Simulation summary

Q: What does EAM (force field) give for Fe4PtNi [P6/mmm] (-2% biaxial strain parallel to (0001))?
A: The volume is 11 Å³ per atom.

Q: What does SevenNet-l3i5+D3(BJ) (machine-learned potential) give for uranyl dichloride [R-3m] (remark: without LO-TO splitting)?
A: The highest zone-center phonon is 954 cm⁻¹.

Q: What does AM05 give for K2YBiS4 [P2/m]?
A: The calculated band gap is 2.1 eV.

Task: estimate the hybrid DFT (HSE06) result for MnNiTe [R3m].
Answer: magnetic moment 0.0 μB per atom

Q: What does TPSS give for D022 vanadium trialuminide (-1% biaxial strain parallel to (110))?
A: The density of states within about 0.2 eV of the Fermi level is 0.234 states/eV per atom, the mean Fermi velocity is 1.987 10⁵ m/s, the energy relative to the unstrained cell is 3.262 meV/atom and the mean in-plane stress, positive in tension is -3.516 GPa.

Task: estimate the hybrid DFT (HSE06) result for Zn5OTe4 [I-4].
Answer: volume 24 Å³ per atom

Q: What does DFT (PBEsol) give for ZrTaMo4 [Cmmm]?
A: The density of states within about 0.2 eV of the Fermi level is 0.537 states/eV per atom.

Task: estimate the HSE06+D3 result for HfZrTiSe6 [Cm] (+1% uniaxial strain along [100]).
Answer: volume 25 Å³ per atom

Task: estimate the DFT (r2SCAN) result for Ni2AgAl5 [Imm2].
Answer: lattice constant a 3.689 Å, lattice constant b 3.856 Å, lattice constant c 15.68 Å, density 5.364 g/cm³ and mean distance to the nearest neighbour 2.578 Å

Task: estimate the DFT (PBEsol) result for Mn2Fe4PdNi5 [Pmm2].
Answer: density of states within about 0.4 eV of the Fermi level 1.059 states/eV per atom, spin polarisation near the Fermi level 3.31 % and largest spin moment on one atom 2.913 μB

Task: estimate the optPBE-vdW result for MoOBr4 [I4].
Answer: volume 28 Å³ per atom

Task: estimate the DFT (PBEsol) result for NaBH4 [Cmcm].
Answer: formation energy -0.3 eV per atom
When NaBH4 (Fm-3m) is measured, the formation enthalpy is -0.3258 eV/atom (298 K).

Task: estimate the DFT (PBEsol) result for Cs2CdSe2 [Ibam].
Answer: electron effective mass 0.25 electron masses

Task: estimate the DFT (r2SCAN) result for Pd5S [C2/m].
Answer: elastic Debye temperature 256.1 K

Q: What does hybrid DFT (HSE06) give for BeCu2GeO4 [I-4] (remark: doubtful)?
A: The calculated smallest direct gap is 1.502 eV.

Q: What does DFT (r2SCAN) give for Ca2Au2Ga3Al [Cm] (at 4 GPa)?
A: The lattice constant a is 10.16 Å, the lattice constant b is 4.417 Å, the lattice constant c is 6.672 Å, the density is 7.878 g/cm³, the mean distance to the nearest neighbour is 2.691 Å and the shortest distance from Au to its first shell of neighbours is 2.611 Å.

Task: estimate the DFT (LDA) result for Hf2ZrO [Cc] (remark: doubtful: it includes the strain energy of another functional's geometry).
Answer: formation energy -1.6 eV per atom

Q: What does LDA (VWN) give for Au4AgGa [Cmmm]?
A: The density of states within about 0.2 eV of the Fermi level is 0.283 states/eV per atom.

Task: estimate the mBEEF result for TlIF6 [R-3m].
Answer: electron effective mass 1.30 electron masses

Task: estimate the DFT (r2SCAN) result for Pd2NiSi2 [P3m1].
Answer: density 7.110 g/cm³, mean distance to the nearest neighbour 2.400 Å, lattice constant a 3.692 Å, lattice constant c 12.96 Å and mean distance from the Pd site to its 8 nearest neighbours 2.535 Å

Task: estimate the DFT (r2SCAN) result for CsCaBi [P4/nmm] (at 3 GPa) (remark: doubtful: two programs disagree under PBEsol).
Answer: electron effective mass 0.28 electron masses

Q: What does DFT (r2SCAN) give for Ni2InCuSn4 [P-3m1] (with the lattice vectors of Ni2PdCuSn4)?
A: The bulk modulus is 133 GPa.

Task: estimate the rigid-ion Morse (force field) result for ZnTiGeO5 [C2/c].
Answer: lowest optical phonon at the zone centre (negative if imaginary) 36.43 cm⁻¹

Task: estimate the hybrid DFT (HSE06) result for W2N3Cl3 [Pm].
Answer: calculated smallest direct gap 1.963 eV